Computed values

scalar-relativistic LDA run on O–Hf pair (neutral atoms, isolated), lowest-energy electronic solution found, head-on encounter, energy as ECM (remark: not checked against measurements; lacks spin-orbit coupling, which matters here) finished: minimum approach distance at an energy of 1 eV = 1.268 Å, minimum approach distance at an energy of 3 eV = 1.243 Å, minimum approach distance at an energy of 10 eV = 1.172 Å, minimum approach distance at an energy of 30 eV = 1.047 Å, minimum approach distance at an energy of 100 eV = 0.855 Å
scalar-relativistic r2SCAN run on an isolated pair of neutral H and Ta atoms, lowest electronic state found, head-on collision, by centre-of-mass energy (remark: not checked against measurements; lacks spin-orbit coupling, which matters here) finished: minimum approach distance at an energy of 1 eV = 1.214 Å, minimum approach distance at an energy of 3 eV = 1.134 Å, minimum approach distance at an energy of 10 eV = 0.969 Å, minimum approach distance at an energy of 30 eV = 0.764 Å, minimum approach distance at an energy of 100 eV = 0.542 Å
scalar-relativistic Hartree-Fock run on K–Xe pair (neutral atoms, isolated), lowest-energy electronic solution found, head-on encounter, energy as ECM (remark: not checked against measurements) finished: minimum approach distance at an energy of 1 eV = 2.808 Å, minimum approach distance at an energy of 3 eV = 2.420 Å, minimum approach distance at an energy of 10 eV = 2.006 Å, minimum approach distance at an energy of 30 eV = 1.618 Å, minimum approach distance at an energy of 100 eV = 1.208 Å, minimum approach distance at an energy of 300 eV = 0.887 Å
scalar-relativistic LDA run on Rh–Hg pair (neutral atoms, isolated), lowest-energy electronic solution found, head-on encounter, energy as ECM (remark: not checked against measurements) finished: minimum approach distance at an energy of 1000 eV = 0.744 Å, minimum approach distance at an energy of 3000 eV = 0.547 Å
scalar-relativistic LDA run on O–Tl pair (neutral atoms, isolated), lowest-energy electronic solution found, head-on encounter, energy as ECM (remark: not checked against measurements) finished: minimum approach distance at an energy of 1000 eV = 0.501 Å, minimum approach distance at an energy of 3000 eV = 0.338 Å
scalar-relativistic LDA run on Br–Re pair (neutral atoms, isolated), lowest-energy electronic solution found, head-on encounter, energy as ECM (remark: not checked against measurements; lacks spin-orbit coupling, which matters here) finished: minimum approach distance at an energy of 1 eV = 1.804 Å, minimum approach distance at an energy of 3 eV = 1.741 Å, minimum approach distance at an energy of 10 eV = 1.608 Å, minimum approach distance at an energy of 30 eV = 1.409 Å, minimum approach distance at an energy of 100 eV = 1.156 Å
scalar-relativistic Hartree-Fock run on an isolated pair of neutral Mo and La atoms, lowest electronic state found, head-on collision, by centre-of-mass energy (remark: not checked against measurements) finished: minimum approach distance at an energy of 3 eV = 2.084 Å, minimum approach distance at an energy of 10 eV = 1.763 Å, minimum approach distance at an energy of 30 eV = 1.510 Å, minimum approach distance at an energy of 100 eV = 1.233 Å, minimum approach distance at an energy of 300 eV = 0.978 Å, minimum approach distance at an energy of 1000 eV = 0.714 Å
scalar-relativistic PBE0 run on an isolated pair of neutral Te and Ba atoms, lowest electronic state found, head-on collision, by centre-of-mass energy (remark: not checked against measurements) finished: minimum approach distance at an energy of 1000 eV = 0.749 Å, minimum approach distance at an energy of 3000 eV = 0.537 Å